First-principles data

## GaC2H6TeI in P1
r2SCAN+rVV10 results
magnetization M: 0.0 μB per atom